Computed values

DFT (PBEsol) predicts that Ca-substituted Pbca HfO2 (antipolar orthorhombic), Ca/(all cations) = 3.12%, compensating O vacancy site fraction = 1.56% (clamped to the polar phase's (001) plane at 0% biaxial strain, in its own lowest orientation, one quasi-random Hf31CaO63 cell) (remark: not checked against measurements) has a calculated band gap (counting any defect levels) of 3.86 eV.
HSE06 on r2SCAN+rVV10 geometries predicts that anatase TiO2 with 1 Sc for Ti and 1 Cl for O in 8 formula units (lowest arrangement found, stress-free, space group P1) (remark: not checked against measurements; functionals give different space groups) has a calculated band gap of 3.74 eV.
r2SCAN meta-GGA gives defective monoclinic Hf0.75Zr0.25O2 (P21/c) containing non-charge-compensated O vacancies, 4.69% of O sites (stress-free, one quasi-random Hf24Zr8O61 cell) (remark: not checked against measurements) a calculated band gap (counting any defect levels) of 1.09 eV.
HSE06 on r2SCAN+rVV10 geometries predicts that polar o-Hf0.5Zr0.5O2 co-doped on the cation sublattice with Sc (3.12%) and Ta (3.12%) (stress-free, one quasi-random Hf15Zr15ScTaO64 cell, uniform polarization reversal with the polar and spacer layers swapping roles) (remark: another path to the same state is lower) has a calculated band gap (at the transition state) of 5.81 eV.
HSE06 hybrid DFT gives ZrO2, tetragonal, S.G. P42/nmc, 18.8% of cation sites occupied by Sn (stress-free, one quasi-random Zr26Sn6O64 cell) (remark: not checked against measurements; the tetragonal cell is distorted, and is tetragonal only on average) a calculated band gap (counting any defect levels) of 5.41 eV.
r2SCAN+rVV10 predicts that the (010) 180° domain wall in orthorhombic Pca21 Hf0.5Zr0.5O2 (with the tetragonal pattern kept and the polar layers shifted by half a cell, cations ordered in planes that alternate along c, at -1% biaxial strain across the polar axis) (remark: not checked against measurements) has a calculated band gap (of a single domain, on the supercell's k-mesh) of 4.53 eV, a calculated band gap (with the walls, on the supercell's k-mesh) of 4.47 eV, a VBM energy measured from the VBM of a single domain of 0.06 eV and an Ec − Ec(single domain) of 0.01 eV.
HSE06 on r2SCAN+rVV10 geometries predicts that tetragonal ZrO2 in P42/nmc with Ge at 6.25% of the cation sites and uncompensated O vacancies at 1.56% of the O sites (stress-free, one quasi-random Zr30Ge2O63 cell) (remark: not checked against measurements) has a calculated band gap (counting any defect levels) of 3.95 eV.
HSE06 on r2SCAN+rVV10 geometries predicts that tetragonal (P42/nmc) Hf0.5Zr0.5O2 with Y on 6.25% of the cation sites and compensating vacancies on 1.56% of the O sites (clamped to the polar phase's (111) plane at -3% biaxial strain, in its own lowest orientation, one quasi-random Hf15Zr15Y2O63 cell) (remark: not checked against measurements; the tetragonal cell is distorted, and is tetragonal only on average) has a calculated band gap (counting any defect levels) of 5.46 eV.
HSE06 on r2SCAN+rVV10 geometries gives monoclinic P21/c HfO2 with 6.25% Sc substitution on the cation sublattice and, on the O sublattice, 1.56% charge-compensating plus 3.12% uncompensated vacancies (stress-free, one quasi-random Hf30Sc2O61 cell) (remark: not checked against measurements) a calculated band gap (counting any defect levels) of 1.60 eV.
HSE06 on r2SCAN+rVV10 geometries predicts that cubic zinc-blende AlN with 41.7% of the cations substituted by Gd (stress-free, one quasi-random Al28Gd20N48 cell) (remark: this method missed its lab check; 4f levels left out) has a calculated band gap (counting any defect levels) of 3.07 eV.
HSE06 on r2SCAN+rVV10 geometries predicts that the polar o-phase of HfO2 (Pca2₁) ((111) film at +2% biaxial strain, uniform polarization reversal with the polar and spacer layers swapping roles) has a calculated band gap (at the transition state) of 6.71 eV.
HSE06 on r2SCAN+rVV10 geometries predicts that Pbca-phase ZrO2:Mo (Mo on 6.25% of cation sites) with compensating cation vacancies on 3.12% of cation sites (stress-free, one quasi-random Zr29Mo2O64 cell) (remark: not checked against measurements) has a calculated band gap (counting any defect levels) of 3.34 eV.
HSE06 on r2SCAN+rVV10 geometries predicts that Al-doped wurtzite Ga0.75Sc0.25N with Al on 33.3% of cation sites (stress-free, one quasi-random Ga20Al16Sc12N48 cell) (remark: this method missed its lab check) has a calculated band gap (counting any defect levels) of 4.29 eV.
HSE06 on r2SCAN+rVV10 geometries predicts that Er-doped wurtzite AlN with Er on 4.17% of cation sites (stress-free, one quasi-random Al46Er2N48 cell, lowest unconstrained path found for polarization reversal in 48 formula units) (remark: 4f levels left out) has a calculated band gap (at the transition state) of 4.86 eV.
HSE06 on r2SCAN+rVV10 geometries gives wurtzite-type AlN with zinc substituted on 33.3% and tantalum on 16.7% of the cation sites (stress-free, one quasi-random Al24Zn16Ta8N48 cell, lowest unconstrained path found for polarization reversal in 48 formula units) a calculated band gap (at the transition state) of 2.46 eV.
HSE06 on r2SCAN+rVV10 geometries gives La-doped wurtzite AlN with La on 33.3% of cation sites ((0001) film at -1% biaxial strain, one quasi-random Al32La16N48 cell) (remark: this method missed its lab check) a calculated band gap (counting any defect levels) of 2.95 eV.
HSE06 on r2SCAN+rVV10 geometries predicts that tetragonal (P42/nmc) HfO2 with Ba on 3.12% of the cation sites and compensating vacancies on 1.56% of the O sites (clamped to the polar phase's (111) plane at +1% biaxial strain, in its own lowest orientation, one quasi-random Hf31BaO63 cell) (remark: not checked against measurements; the tetragonal cell is distorted, and is tetragonal only on average) has a calculated band gap (counting any defect levels) of 5.91 eV.
HSE06 hybrid DFT predicts that monoclinic (P21/c) ZrO2 with N on 3.12% of the anion sites and compensating vacancies on 1.56% of the O sites (stress-free, Zr32O61N2 cell) (remark: not checked against measurements) has a calculated band gap (counting any defect levels) of 4.87 eV.
HSE06 on r2SCAN+rVV10 geometries predicts that polar o-HfO2 co-doped on the cation sublattice with La (12.5%) and Mo (6.25%) (stress-free, one quasi-random Hf26La4Mo2O64 cell, uniform polarization reversal with the polar and spacer layers swapping roles) has a calculated band gap (at the transition state) of 3.34 eV.
r2SCAN+rVV10 gives antipolar orthorhombic (Pbca) HfO2 with Zr on 25% of the cation sites, with the dopants filling adjacent cation planes in turn, normal to the polar phase's a axis (stress-free, Hf24Zr8O64 cell) a calculated band gap (counting any defect levels) of 4.64 eV.
r2SCAN meta-GGA gives polar orthorhombic (Pca21) ZrO2 (clamped to the polar phase's (001) plane at 0% biaxial strain, in its own lowest orientation) (remark: not checked against measurements) a calculated band gap of 4.40 eV.
HSE06 on r2SCAN+rVV10 geometries predicts that In-doped wurtzite AlN with In on 33.3% of cation sites ((0001) film at 0% biaxial strain, one quasi-random Al32In16N48 cell) (remark: this method missed its lab check) has a calculated band gap (counting any defect levels) of 3.23 eV.
rev-vdW-DF2 predicts that an antiparallel bilayer of SnS2 on H-MoTe2 in AbA CbA stacking (sites lettered from the bottom, anions in capitals, strained to a common lattice) (remark: not checked against measurements) has a calculated band gap of 0.16 eV.
HSE06 on r2SCAN+rVV10 geometries predicts that Al0.67Sc0.33N:B (2.08 cat%), layered hexagonal structure with the layers fixed flat (stress-free, one quasi-random Al31Sc16BN48 cell) (remark: this method missed its lab check) has a calculated band gap (counting any defect levels) of 2.67 eV.